Simulation summary

| formula | case | method | remark | result |
|---|---|---|---|---|
| M-phase (P21/c) ZrO2 (011) film with 8 layers of metal ions and vacuum on both sides | NH3 coverage of 1 per 38 Å² on each side | r2SCAN on r2SCAN+rVV10 geometries | not checked against measurements | surface energy (mean of both faces, relative to the crystal and free NH3 at 0 K) 0.9 J/m²; energy above the monoclinic bulk (space group P21/c), with NH3 referenced to the free molecule at 0 K 278.0 meV per cation; mean NH3 uptake energy per molecule, relative to the adsorbate-free film (negative if downhill) -1.538 eV |
| M-phase (P21/c) HfO2 (-111) film with 5 layers of metal ions and vacuum on both sides | 2 substitutional (NH)_O per 44 Å² of each surface | PBEsol on r2SCAN+rVV10 geometries | not checked against measurements | surface energy (mean of both faces, relative to the crystal and free NH3 and H2O at 0 K) 1.8 J/m²; total energy referenced to the monoclinic (P21/c) bulk crystal and isolated NH3 and H2O at T = 0 K 493.2 meV per cation; reaction energy relative to the bare film per O replaced by NH, with NH3 consumed and H2O released (negative if favorable) 0.864 eV |
| M-phase (P21/c) Hf0.5Zr0.5O2 (010) film with 6 layers of metal ions and vacuum on both sides | alternating planes of hafnium and zirconium, uptake of 2 HF per 27 Å² cell on each face | LDA on r2SCAN+rVV10 geometries | not checked against measurements | surface energy (mean of both faces, relative to the crystal and free HF at 0 K) -1.1 J/m²; energy above the monoclinic bulk (space group P21/c), with HF referenced to the free molecule at 0 K -306.0 meV per cation; mean HF uptake energy per molecule, relative to the adsorbate-free film (negative if downhill) -2.284 eV |